According to PBE0-D3(BJ), the gas-phase reaction AuMe(NH3) → AuMe + NH3 has a reactant Au-N distance to the leaving group of 2.151 angstrom, a total Wiberg-Mayer bond index to the leaving ligand of 0.28, an inverse compliance constant of the breaking bond of 136 N/m, a q_Bader(leaving ligand) in the reactant of 0.17 e and an electronic bond dissociation energy without fragment relaxation of 131 kJ/mol. At the LAK on r2SCAN geometries level, GaN in the P63mc structure containing 6.1×10²⁰ selenium impurities per cubic centimeter on 1.39% of the nitrogen lattice positions (periodic array of neutral dopants, at the undoped r2SCAN lattice, no spin-orbit coupling) (remark: not checked against measurements) shows a band velocity renormalization v/v_undoped at the Fermi surface (corrected for Brillouin-zone folding) of 0.99, a fraction of spectral weight remaining in the unfolded band at the Fermi surface (FS) of 97 %, a Se character of the band at the Fermi surface of 0.4 % and a pre-doping band weight on the replaced atom at E_F of 0.9 %. At the r2SCAN on HSE06 geometries level, the (C_N + C_N) complex in beta-Si3N4 (charge -1, spin 1/2, on the N site with 3 Si at a mean 1.73 Å and the N site with 3 Si at a mean 1.73 Å, about C3h symmetry, nucleus: Si with 3 N at 1.74 to 1.76 Å and 1 C at 1.78 Å, 1.78 Å from the atom with the most spin, mean of 6 alike) (remark: this charge is never the stable one; the isotropic part lacks core polarization) shows an isotropic hyperfine constant a(²⁹Si) of 20.6 MHz and a b(²⁹Si) (A∥ = a + 2b) of -1.63 MHz. According to ωB97X-D3(BJ), gaseous GeH3Ph⁺ (doublet, cation of: phenylgermane) has a vibrational zero-point energy of 3.064 eV. At the HSE06 ΔSCF on r2SCAN geometries level, W_Ga in β-Ga2O3 (charge +3, on the Ga site with 6 O at 1.94 to 2.07 Å, atom: O with 1 W at 1.86 Å and 2 Ga at 1.94 to 2.19 Å, 1.9 Å from the defect) (remark: such values missed their lab check) shows an O 1s XPS chemical shift vs. the equivalent site in the defect-free crystal of 2.32 eV and a ΔE_B(O 1s) relative to the perfect-crystal O site average of 2.09 eV. At the one-shot HSE06 on r2SCAN+rVV10 orbitals and geometries level, a free-standing (-101) film of 8 cation layers cut from monoclinic (P21/c) HfO2 (with 3 H2O taken up on each face per 35 Å² cell) (remark: this method missed its lab check; sensitive to the arrangement of H; the k-mesh can miss a band edge) shows an ionization energy from the bulk VBM at the surface with the higher vacuum level of 7.12 eV and a bulk-referenced ionization potential on the side with the lower vacuum level of 7.05 eV. At the r2SCAN+rVV10 level, the reaction Si2H6(g) → Si2H5* + H* (dissociative adsorption) at the two atoms of one dimer (bare Si and bare Si) on clean Ge(001)-2×1 terminated by a monolayer of Si (2.56 nm² cell) (remark: not checked against measurements) shows an E_ads before reaction (negative = bound) of -0.60 eV and a product energy referenced to the separated reactants of -2.53 eV. At the ωB97M-V/C-PCM//B3LYP-D4 level, HF-mediated Ge–O bond scission in the GeO2 model cluster Ge(OH)3-OGeH3 in water (3 further explicit waters, etchant at 1 mol/L, associative path) (remark: this method missed its lab check; in ωB97M-V/SMD it lies below a neighboring minimum, so is no barrier from that side) shows a relative free energy of the second transition structure (H transfer) at 25 °C, with the sum of the isolated reactants set to zero of 8.6 kJ/mol.